First-principles data

HSE06 gives Ta3In (space group P4/mmm) (+2.4% biaxial strain in the (100) plane) (remark: without LO-TO splitting) a highest-frequency Γ mode without LO–TO splitting of 179 cm^-1.